DFT results

Crystal	Symmetry	Method	Remark	Magnetic moment [μB per atom]
Cu2Mg3S4	P4_2/nmc, tetragonal	r2SCAN meta-GGA	-	0.00
ZnSbP	P4_1, tetragonal	r2SCAN meta-GGA	-	0.00
HoCoNi2Be2	Cmmm, orthorhombic	r2SCAN meta-GGA	4f moments left out	0.00
low cristobalite (SiO2)	-	r2SCAN meta-GGA	-	0.00
MgHf2Ti2Hg4B4	P-3m1, trigonal	DFT (PBEsol)	-	0.00
Ba2CdSiF2	P6_3/mmc, hexagonal	r²SCAN+rVV10	-	0.00
FeB-type YPt	Pnma, orthorhombic	r2SCAN meta-GGA	-	0.00
perovskite CaHfO3	-	r2SCAN meta-GGA	-	0.00
Pd7In3	C2/m, monoclinic	r2SCAN meta-GGA	-	0.00
ZnCr3O4	Cm, monoclinic	r2SCAN meta-GGA	-	0.00
W9Re	P4/mmm	r2SCAN meta-GGA	-	0.00
Be3ZnGe4As8	P-4, tetragonal	r2SCAN meta-GGA	-	0.00
D023 ZrAl3	I4/mmm	r2SCAN meta-GGA	-	0.00
ErPt6Ga	P4/mmm, tetragonal	r2SCAN meta-GGA	4f moments left out	0.00
Sc3MnO	Pm-3m, cubic	r2SCAN meta-GGA	-	0.76
palmierite-type Ba3Nb2O8	-	r2SCAN meta-GGA	-	0.00
MoTe3O12	P-1, triclinic	r²SCAN+rVV10	-	0.00
ErZrIr6	P4/mmm, tetragonal	r2SCAN meta-GGA	4f moments left out	0.00
ZrNb2AlC2	R-3m, rhombohedral	r2SCAN meta-GGA	-	0.00
Hf6NiAlSb	P-62c	r2SCAN meta-GGA	-	0.00
CdIn2GeN4	Pmn2_1, orthorhombic	r2SCAN meta-GGA	-	0.00
ordered CaSn0.75Ge0.25	Pmm2, orthorhombic	r2SCAN meta-GGA	-	0.00
Hf2Si	I4/mcm, tetragonal	r2SCAN meta-GGA	-	0.00
VW	Pm-3m, cubic	r2SCAN meta-GGA	-	0.00